Calculated properties

formula	symmetry	system	method	remark	result
CrHfSbO₆	P2₁/c, #14	-	r2SCAN+U	without scattering by spins	a-axis lattice thermal conductivity κ_lat at 300 K (r2SCAN+U, phonon BTE) 9.24 W/(m K); r2SCAN+U phonon thermal conductivity in the b direction at 300 K from the Boltzmann transport equation 9.79 W/(m K); c-axis lattice thermal conductivity at 300 K from the Boltzmann transport equation with r2SCAN+U 10.55 W/(m K); maximum directional κ_L at 300 K from the r2SCAN+U phonon Boltzmann transport equation 10.60 W/(m K); average κ_L at 300 K without isotope scattering (r2SCAN+U, phonon BTE) 9.90 W/(m K)
SiO(SO₃)	Pnma, #62	(001) surface plane	r2SCAN+rVV10	-	ionization energy 8.88 eV